Calculated properties

Crystal & Space group & Theory & Remark & Lowest optical phonon at the zone centre (negative if imaginary) [cm⁻¹] \\
\hline
Cu2Ca3O5 & Immm & DFT (PBEsol) & - & 81.28 \\
TlMnSbI6 & P312 & DFT (PBEsol) & - & 19.00 \\
Zr3FeN & Cmcm & PET-OMat-S (machine-learned potential) & - & 97.51 \\
InSbO3 & R3m & MACE-MPA-0 (machine-learned potential) & - & 112.2 \\
SrIr2Si2 & I4/mmm & DFT (PBEsol) & - & 131.9 \\
PdIrLa2 & Amm2 & PET-MAD-S 1.6 (machine-learned potential) & - & 53.55 \\
In4Au5Co & Cm & DFT (PBEsol) & - & 20.22 \\
MgNi5 & Cmmm & DFT (PBEsol) & - & 165.6 \\
MgLaPt & P4/nmm & MACE-MPA-0 (machine-learned potential) & - & 55.43 \\
Ni3Pd3Ge2Si & P-62m & DFT (PBEsol) & - & 103.2 \\
Nb11W & Immm & DFT (PBEsol) & - & 100.6 \\
SnZrHfS6 & R3 & SevenNet-l3i5+D3(BJ) (machine-learned potential) & - & 58.18 \\
MoIr3Al2 & P4/mmm & MACE-MPA-0 (machine-learned potential) & - & 84.22 \\
TiTa2NbC4 & P4mm & PET-OMAD-S (machine-learned potential) & - & 109.9 \\
GaIn2As2Sb & P-3m1 & DFT (PBEsol) & - & 56.91 \\
InAgLaSr & F-43m & SevenNet-l3i5 (machine-learned potential) & - & 44.88 \\
CuGa2AsSe2 & Cmc21 & MACE-MPA-0 (machine-learned potential) & - & 43.74 \\
InGa4NAs4 & Cm & DFT (PBEsol) & - & 46.73 \\
PdHf2P2 & P6_3/mmc & DFT (PBEsol) & - & 69.52 \\
Ta2TiSi2 & P4/mbm & DFT (PBEsol) & - & 99.07 \\
ZnCsBr3 & C2/m & DFT-LDA & doubtful: it relaxed to a cell whose proportions differ from the given one's by over 8% & 24.12 \\
Al2AsSb & R-3m & PET-OMat-S (machine-learned potential) & - & 73.71 \\
In2BPAs2 & Imm2 & SevenNet-0 (machine-learned potential) & doubtful: it relaxed to a cell whose proportions differ from the given one's by over 8% & 35.28 \\
VGdO3 & Pnma & PET-OMat-S (machine-learned potential) & not the ground state & 81.41 \\